Simulation summary

DFT (r2SCAN) run on V_O–F complex near the Al₂O₃/GaN(0001) interface, 1.1 Å into the amorphous Al2O3 from interface 1, the Ga face, (0001), of GaN against Al2O3 (remark: one site in one model; includes a wider rearrangement of the stack; not checked against measurements) finished: E_bind of F (isolated-atom reference, positive = stable against loss of the atom), same charge +1 with and without the atom = 6.58 eV, energy gain on capture of a neutral F atom from vacuum (Fermi level at the GaN conduction-band minimum, positive if exothermic) = 5.97 eV
DFT (r2SCAN) run on Ga dangling bond (backed by two As and one O) with added F near the interface of Al2O3 on Ga-terminated GaAs(001), 0.7 Å into the GaAs from interface 1, the upper cation-terminated (001) face of GaAs against Al2O3 (remark: one site in one model; the site was built around H, so may be tight; a lower structure may be missing; the passivant also bonds to other atoms; not checked against measurements) finished: E_bind of F (isolated-atom reference, positive = stable against loss of the atom), same charge 0 with and without the atom = 5.97 eV, energy cost of removing the bound F as a free atom with the Fermi energy at the valence band edge Ev of GaAs = 5.19 eV, F binding energy relative to the gas-phase atom (positive when bound, EF midway between the VBM and CBM of GaAs) = 5.62 eV, energy gain on capture of a neutral F atom from vacuum (Fermi level at the GaAs conduction-band minimum, positive if exothermic) = 5.97 eV
HISS run on an O vacancy with added F near the interface of HfO2 on GaN(0001), 0.8 Å into the amorphous HfO2 from interface 1, the Ga face, (0001), of GaN against HfO2 (remark: one site in one model; includes a wider rearrangement of the stack; not checked against measurements) finished: E_bind of F (isolated-atom reference, positive = stable against loss of the atom), same charge +1 with and without the atom = 6.68 eV, energy gain on capture of a neutral F atom from vacuum (Fermi level at the GaN conduction-band minimum, positive if exothermic) = 5.07 eV
DFT (r2SCAN) run on an N dangling bond (backed by two Si and one Ga) with added F near the interface of Si3N4 on the polar faces of Al0.25Ga0.75N, 1.4 Å into the amorphous Si3N4 from interface 1, the metal face, (0001), of Al0.25Ga0.75N against Si3N4 (remark: one site in one model; the carrier is trapped on other atoms nearby; the site was built around H, so may be tight; a lower structure may be missing; a nearby site is lower; a lower state of another sort isn't counted; not checked against measurements) finished: E_bind of F (isolated-atom reference, positive = stable against loss of the atom), same charge 0 with and without the atom = 1.61 eV
DFT (r2SCAN) run on As vacancy with added F near the Al₂O₃/As-terminated In₀.₅Ga₀.₅As(001) interface, 1.1 Å into the In0.5Ga0.5As from interface 1, the upper As-terminated (001) face of In0.5Ga0.5As against Al2O3 (remark: one site in one model; not checked against measurements) finished: E_bind of F (isolated-atom reference, positive = stable against loss of the atom), same charge +2 with and without the atom = 6.19 eV, E_bind of F (isolated-atom reference, positive = stable against loss of the atom), same charge +1 with and without the atom = 5.34 eV, E_bind of F (isolated-atom reference, positive = stable against loss of the atom), same charge 0 with and without the atom = 5.88 eV, energy cost of removing the bound F as a free atom with the Fermi energy at the valence band edge Ev of In₀.₅Ga₀.₅As = 5.80 eV, F binding energy relative to the gas-phase atom (positive when bound, EF midway between the VBM and CBM of In₀.₅Ga₀.₅As) = 5.70 eV, energy gain on capture of a neutral F atom from vacuum (Fermi level at the In₀.₅Ga₀.₅As conduction-band minimum, positive if exothermic) = 5.60 eV
DFT (r2SCAN) run on N vacancy with added F near the interface of Si₃N₄ on the polar faces of GaN, 3.4 Å into the amorphous Si3N4 from interface 1, the Ga face, (0001), of GaN against Si3N4 (remark: one site in one model; not checked against measurements) finished: E_bind of F (isolated-atom reference, positive = stable against loss of the atom), same charge 0 with and without the atom = 5.59 eV, energy cost of removing the bound F as a free atom with the Fermi energy at the valence band edge Ev of GaN = 6.45 eV, F binding energy relative to the gas-phase atom (positive when bound, EF midway between the VBM and CBM of GaN) = 5.27 eV, energy gain on capture of a neutral F atom from vacuum (Fermi level at the GaN conduction-band minimum, positive if exothermic) = 5.59 eV
hybrid DFT (HSE06) run on oxygen vacancy with an added fluorine atom near the interface of monoclinic HfO₂(001) deposited on amorphous SiO₂, 0.8 Å into the monoclinic HfO2 from interface 2 (remark: one site in one model; a lower state of another sort isn't counted; not checked against measurements) finished: binding energy (positive if bound) relative to a free F atom (Fermi level at the VBM of monoclinic HfO2) = 3.49 eV, binding energy (positive if bound) relative to a free F atom (Fermi level at mid-gap of monoclinic HfO2) = 6.33 eV
HSE06+D3(BJ) run on S-vacancy–F complex near the interface of h-BN on a single MoS₂ layer, 1.5 Å into the monolayer MoS2 from interface 1 (remark: one site in one model; includes a wider rearrangement of the stack; a broken-symmetry spin state; not checked against measurements) finished: E_bind of F (isolated-atom reference, positive = stable against loss of the atom), same charge -1 with and without the atom = 3.71 eV, binding energy relative to a free F atom, positive if bound, Fermi level at the conduction-band bottom of 1L MoS₂ = 3.71 eV
HISS run on Sn on In's site with added F near the interface of amorphous HfO2 on amorphous In2O3, 3.0 Å into the amorphous In2O3 from interface 1 (remark: one site in one model; includes a wider rearrangement of the stack; not checked against measurements) finished: E_bind of F (isolated-atom reference, positive = stable against loss of the atom), same charge +2 with and without the atom = 3.52 eV, energy required to remove the F atom to a free atom, with the Fermi level at the VBM of amorphous In₂O₃ = 0.96 eV, binding energy of F relative to a free F atom (positive if bound), Fermi level at midgap of amorphous In₂O₃ = 2.44 eV
DFT (r2SCAN) run on carbon on the oxygen site with added fluorine near the interface of a-SiO₂ on a-InGaZnO₄, 1.7 Å into the amorphous InGaZnO4 from interface 1 (remark: one site in one model; includes a wider rearrangement of the stack; an unsure charge correction; not checked against measurements) finished: E_bind of F (isolated-atom reference, positive = stable against loss of the atom), same charge +5 with and without the atom = 5.21 eV
DFT (r2SCAN) run on an O vacancy with added F near the interface of HfSiO4 on Si(001), 0.4 Å into the amorphous HfSiO4 from interface 1, the upper (001) face of Si against HfSiO4 (remark: one site in one model; not checked against measurements) finished: binding energy relative to an isolated F atom with the Fermi level at the Si valence band maximum (positive = bound) = 5.80 eV, binding energy relative to an isolated F atom with the Fermi level at Si midgap (positive = bound) = 5.42 eV, binding energy relative to an isolated F atom with the Fermi level at the Si conduction band minimum (positive = bound) = 5.04 eV
HISS run on a Si dangling bond (backed by two Si and one Ge) with added F near the interface of HfO2/SiO2 on Si0.5Ge0.5(001) strained to Si, 0.6 Å into the Si0.5Ge0.5 from interface 4, the lower (001) face of Si0.5Ge0.5 against SiO2 (remark: one site in one model; the site was built around H, so may be tight; a lower structure may be missing; not checked against measurements) finished: E_bind of F (isolated-atom reference, positive = stable against loss of the atom), same charge 0 with and without the atom = 5.48 eV, energy cost of removing the bound F as a free atom with the Fermi energy at the valence band edge Ev of Si₀.₅Ge₀.₅ = 5.48 eV, F binding energy relative to the gas-phase atom (positive when bound, EF midway between the VBM and CBM of Si₀.₅Ge₀.₅) = 5.48 eV, energy gain on capture of a neutral F atom from vacuum (Fermi level at the Si₀.₅Ge₀.₅ conduction-band minimum, positive if exothermic) = 5.09 eV
DFT (r2SCAN) run on oxygen vacancy with incorporated fluorine near the interface between amorphous ZrO₂ and the amorphous Al₂O₃ beneath it, 0.1 Å into the amorphous Al2O3 from interface 1 (remark: one site in one model; not checked against measurements) finished: E_bind of F (isolated-atom reference, positive = stable against loss of the atom), same charge +1 with and without the atom = 7.35 eV, E_bind of F (isolated-atom reference, positive = stable against loss of the atom), same charge 0 with and without the atom = 6.20 eV, binding energy with respect to atomic F (positive = exothermic binding) at EF = EC of amorphous ZrO₂ = 6.20 eV